crystal  theory  remark  result
CNH adsorbed on Si-terminated NbSi2(10-12)  optB88-vdW//rev-vdW-DF2  the same calculation in rev-vdW-DF2 missed its lab check  formation energy relative to CH₄(g), NH₃(g) and H₂(g) 1.14 eV
SiHCH₂CHCH₂ adsorbed on Si-terminated MnP-type RhSi(011) (axes b < a < c)  rev-vdW-DF2  this method missed its lab check  formation energy relative to CH₄(g), SiH₄(g) and H₂(g) 1.22 eV
cyclo[CCCHCHCH] adsorbed on Al-terminated γ-TiAl(110)  r2SCAN+rVV10//rev-vdW-DF2  the same calculation in rev-vdW-DF2 missed its lab check; the slab's lower magnetic state isn't used  ΔE_form (ref. CH₄(g) and H₂(g)) 6.14 eV
CH₃NC(CH₃)N on CsCl-type RuSi(110) terminated by both Ru and Si  optB88-vdW//rev-vdW-DF2  the same calculation in rev-vdW-DF2 missed its lab check  formation energy relative to CH₄(g), NH₃(g) and H₂(g) 2.96 eV